P<sub>2</sub>S<sub>7</sub> (space group P-1) by r2SCAN+rVV10 -> elastic stiffness C45 0.5 GPa, elastic stiffness C46 -1.0 GPa, elastic stiffness C56 -1.6 GPa
NaFeNbSe<sub>3</sub> (space group P2<sub>1</sub>/m) by r2SCAN shifted to the HSE06 gap -> n<sub>∞</sub> 3.50, high-frequency relative permittivity 12.2, n at 589 nm 3.15, long-wavelength birefringence 1.122, double refraction for 589 nm light 0.349, direct optical absorption onset E<sub>onset</sub> at 1 μm⁻¹ 1.13 eV
FeCoNiPt (space group Pmmm) by r2SCAN -> magnitude of the Fe spin magnetic moment with spin-orbit coupling 3.21 μ_B, magnitude of the Co spin magnetic moment with spin-orbit coupling 2.00 μ_B, magnitude of the Ni spin magnetic moment with spin-orbit coupling 0.79 μ_B, magnitude of the Pt spin magnetic moment with spin-orbit coupling 0.36 μ_B, total spin magnetization with SOC 6.02 μB per formula unit
CsPbScCl<sub>6</sub> (space group P312) by r2SCAN shifted to the HSE06 gap with spin–orbit coupling -> n<sub>∞</sub> 1.74, high-frequency relative permittivity 3.02, n at 589 nm 1.78, long-wavelength birefringence 0.056, double refraction for 589 nm light 0.067, Abbe's number 24
Rh<sub>4</sub>Sn<sub>3</sub>Sb (space group Pm) by r2SCAN -> DOS at the Fermi level (SOC included) 0.46 per eV per atom
LaRhAl<sub>3</sub> (space group I4mm) by r2SCAN -> lightness (L*) 78, colour parameter a* 1, colour coordinate b* 4, C*<sub>ab</sub> 4
YNiGa<sub>2</sub> (space group Cmcm) by r2SCAN -> resistivity–mean free path product along the worst axis 25.7 ×10⁻¹⁶ Ω m²
Co2GaGe (space group P4/mmm) by r2SCAN -> absolute value of the nuclear quadrupole coupling constant of gallium 8.18 MHz, position of the highest-frequency peak in the gallium NQR spectrum 4.09 MHz, principal component of the electric field gradient at the germanium site 2.09 ×10²¹ V/m², asymmetry parameter of the electric field gradient at Ge 0.00, absolute value of the nuclear quadrupole coupling constant of germanium 9.91 MHz, position of the highest-frequency peak in the germanium NQR spectrum 1.65 MHz